HSE06+D4 predicts that rhombohedral InAlMgO₄ (#160) (shear strain of +1.5% between the [11-20] and [0001] directions) has a computed smallest direct gap of 4.258 eV.